Computed values

Task: estimate the DFT (r2SCAN) result for TaAu$_{3}$ [#194].
Answer: density of states within about 0.2 eV of the Fermi energy 0.740 states/eV per atom

Q: What does HSEsol give for BaSbAs [#38] (at 1.5 GPa) (remark: doubtful)?
A: The density of states within about 0.2 eV of the Fermi energy is 0.235 states/eV per atom.

Q: What does DFT (r2SCAN) give for MgCuZnCdSe$_{4}$ [#82] (at 2 GPa)?
A: The density of states within about 0.2 eV of the Fermi energy is 0.656 states/eV per atom.

Task: estimate the hybrid DFT (HSE06) result for PtFe$_{2}$Ni [#166].
Answer: density of states within about 0.2 eV of the Fermi energy 0.667 states/eV per atom, spin polarisation near the Fermi level -62.86 % and maximum site-projected spin moment 3.461 μB

Task: estimate the optPBE-vdW result for CmCo$_{2}$ [#227] (remark: not the ground state).
Answer: density of states within about 0.2 eV of the Fermi energy 1.273 states/eV per atom, spin polarisation near the Fermi level -29.54 % and maximum site-projected spin moment 6.456 μB

Q: What does TM give for Pt$_{2}$CdGa [#123]?
A: The density of states within about 0.2 eV of the Fermi energy is 0.280 states/eV per atom and the average electron speed at the Fermi level is 8.439 10⁵ m/s.

Task: estimate the r2SCAN+rVV10 result for ZrPdSi [#189].
Answer: density of states within about 0.2 eV of the Fermi energy 0.405 states/eV per atom

Q: What does DFT (r2SCAN) give for Li$_{4}$CaN$_{2}$ [#166]?
A: The density of states within about 0.2 eV of the Fermi energy is 0.368 states/eV per atom.

Q: What does HSE03 give for NbCr$_{7}$ [#139]?
A: The density of states within about 0.2 eV of the Fermi energy is 0.478 states/eV per atom.

Task: estimate the DFT-PBEsol result for molybdenum (Mo) [#70].
Answer: density of states within about 0.2 eV of the Fermi energy 0.740 states/eV per atom, average electron speed at the Fermi level 5.151 10⁵ m/s, Hill-averaged shear modulus G$_{H}$ 82.42 GPa, VRH-averaged elastic modulus E 223.9 GPa, ν$_{VRH}$ 0.358 and v$_{L}$ (polycrystal) 6.049 km s⁻¹
When Mo (Im-3m) is measured, the Poisson's ratio is 0.31 (polycrystal, arc-cast) and the longitudinal speed of sound is 6.48 km/s. When Mo (bcc, Im-3m) is measured, the shear modulus is 116 GPa and the Young's modulus is 324 GPa (298 K).

Q: What does WC give for YAuSn [#186]?
A: The density of states within about 0.2 eV of the Fermi energy is 0.203 states/eV per atom.

Q: What does HSE12 give for Si$_{4}$C$_{3}$Ge [#215]?
A: The density of states within about 0.2 eV of the Fermi energy is 0.034 states/eV per atom.

Q: What does DFT (r2SCAN) give for Ga$_{3}$AsSb$_{2}$ [#164]?
A: The density of states within about 0.2 eV of the Fermi energy is 0.420 states/eV per atom.

Task: estimate the r2SCAN+SOC result for ZrTa$_{2}$C [#65] (+1% equibiaxial strain in (001)).
Answer: density of states within about 0.2 eV of the Fermi energy 0.564 states/eV per atom, average electron speed at the Fermi level 3.603 10⁵ m/s, strain energy per atom 4.388 meV per atom and avg. in-plane stress (+ = tension) 4.254 GPa

Task: estimate the DFT (r2SCAN) result for Ag3CuAl2 [P3m1].
Answer: density of states within about 0.2 eV of the Fermi energy 0.247 states/eV per atom

Q: What does HSE03+SOC give for Au2AgAl [Cmmm]?
A: The density of states within about 0.2 eV of the Fermi energy is 0.236 states/eV per atom and the average electron speed at the Fermi level is 11.54 10⁵ m/s.

Q: What does DFT-PBEsol give for Ti$_{3}$GaC [#63] (uniaxial [001] strain of -0.8%)?
A: The density of states within about 0.2 eV of the Fermi energy is 0.680 states/eV per atom, the strain energy per atom is 0.835 meV per atom and the uniaxial stress (tension positive) is -2.466 GPa.

Q: What does DFT (r2SCAN) give for PtAgIn$_{6}$ [#187] (remark: doubtful: it relaxed to a cell whose proportions differ from the given one's by over 8%)?
A: The density of states within about 0.2 eV of the Fermi energy is 0.397 states/eV per atom.

Q: What does DFT-PBEsol give for ordered Sr$_{0.5}$Ba$_{0.5}$Br [#166]?
A: The density of states within about 0.2 eV of the Fermi energy is 0.708 states/eV per atom, the average electron speed at the Fermi level is 2.258 10⁵ m/s, the Hill-averaged shear modulus G$_{H}$ is 4.65 GPa, the VRH-averaged elastic modulus E is 12.78 GPa, the c$_{11}$ is 22.12 GPa and the c$_{12}$ is 10.35 GPa.

Task: estimate the rev-vdW-DF2 result for ordered ZrW$_{0.5}$Mo$_{1.5}$ [#166].
Answer: density of states within about 0.2 eV of the Fermi energy 0.537 states/eV per atom

Task: estimate the optB88-vdW result for TiVRuC [#164].
Answer: density of states within about 0.2 eV of the Fermi energy 0.709 states/eV per atom

Task: estimate the r2SCAN+SOC result for SrPd$_{2}$SnP [#107].
Answer: density of states within about 0.2 eV of the Fermi energy 0.415 states/eV per atom

Task: estimate the DFT (LDA) result for Al5N4Sb [R3m].
Answer: density of states within about 0.2 eV of the Fermi energy 0.095 states/eV per atom

Q: What does DFT (LDA) give for CdPb$_{3}$Te$_{4}$ [#25] (constrained to the CdHg$_{3}$Te$_{4}$ lattice)?
A: The density of states within about 0.2 eV of the Fermi energy is 0.425 states/eV per atom.

Task: estimate the optB88-vdW result for PtZnIn2 [P63/mmc].
Answer: density of states within about 0.2 eV of the Fermi energy 0.447 states/eV per atom

Task: estimate the r2SCAN+SOC result for ScZrAu$_{6}$ [#123] (constrained to the ScZrRh$_{6}$ lattice).
Answer: density of states within about 0.2 eV of the Fermi energy 0.763 states/eV per atom

Task: estimate the hybrid DFT (HSE06) result for tricopper germanide (Cu$_{3}$Ge) [#221].
Answer: density of states within about 0.2 eV of the Fermi energy 0.246 states/eV per atom and average electron speed at the Fermi level 12.58 10⁵ m/s

Task: estimate the LDA (VWN) result for Ru2CuAl [P4mm].
Answer: density of states within about 0.2 eV of the Fermi energy 0.610 states/eV per atom and average electron speed at the Fermi level 2.316 10⁵ m/s

Task: estimate the HISS result for HfPd$_{2}$Si [#194] (constrained to the HfPd$_{2}$Al lattice).
Answer: density of states within about 0.2 eV of the Fermi energy 0.452 states/eV per atom

Q: What does DFT (r2SCAN) give for Ba$_{2}$CaNbO$_{6}$ [#12]?
A: The density of states within about 0.2 eV of the Fermi energy is 0.927 states/eV per atom.

Q: What does HSEsol give for Pt7Ni2 [P-31m] (at 5 GPa)?
A: The density of states within about 0.2 eV of the Fermi energy is 0.492 states/eV per atom and the maximum site-projected spin moment is 1.433 μB.

Q: What does DFT-PBEsol give for ScAg2Sb [P4/mmm]?
A: The density of states within about 0.2 eV of the Fermi energy is 0.352 states/eV per atom, the average electron speed at the Fermi level is 5.410 10⁵ m/s, the Hill-averaged shear modulus G$_{H}$ is 35.81 GPa, the VRH-averaged elastic modulus E is 95.03 GPa, the c$_{11}$ is 137.6 GPa and the c$_{12}$ is 94.28 GPa.